First-principles data

According to CCSD(T)//ωB97X-D3(BJ), the gas-phase dissociative electron attachment e⁻ + TeCl(OtBu) → Te(OtBu) + Cl⁻ (remark: not checked against measurements) has an Eth (thermochemical, 0 K) of -0.80 eV. According to PBE0-D3(BJ)//ωB97X-D3(BJ), the gas-phase dissociative ionization e⁻ + NbCl5(NHMe2) → NbCl4(NHMe2)⁺ + Cl + 2 e⁻ (remark: not checked against measurements) has an Eth (thermochemical, 0 K) of 10.08 eV. At the r2SCAN-D4//ωB97X-D3(BJ) level, the Se(NiPr2) + Cl⁻ channel of DEA to gaseous SeCl(NiPr2) (remark: not checked against measurements) shows an Eth (thermochemical, 0 K) of -1.04 eV. At the r2SCAN-D4//ωB97X-D3(BJ) level, the gas-phase dissociative electron attachment e⁻ + Co(CO)2(NO)(PMe3) → Co(CO)(NO)(PMe3)⁻ + CO (remark: not checked against measurements) shows an Eth (thermochemical, 0 K) of 1.01 eV. According to PBE0-D3(BJ)//ωB97X-D3(BJ), the gas-phase dissociative electron attachment e⁻ + Nb(tBu)Cl4 → Nb(tBu)Cl3⁻ (rearranged) + Cl (remark: not checked against measurements) has an Eth (thermochemical, 0 K) of 0.94 eV. At the CCSD(T)//ωB97X-D3(BJ) level, the gas-phase DI channel e⁻ + HfF4(OH2) → 2e⁻ + HfF3(OH2)⁺ + F (remark: not checked against measurements) shows an Eth (thermochemical, 0 K) of 13.18 eV. According to B2GP-PLYP-D3(BJ)//ωB97X-D3(BJ), the gas-phase ion-pair formation e⁻ + Ti(NH2)2(NMe2) → Ti(NH2)2⁻ + NMe2⁺ (rearranged) + e⁻ (remark: not checked against measurements; spin-contaminated) has an Eth (thermochemical, 0 K) of 9.10 eV. At the ωB97M-V//ωB97X-D3(BJ) level, the gas-phase ion-pair formation e⁻ + SiMe3(hfac) → SiMe3⁺ + hfac⁻ + e⁻ (hfac: hexafluoroacetylacetonato) (remark: not checked against measurements) shows an Eth (thermochemical, 0 K) of 6.75 eV.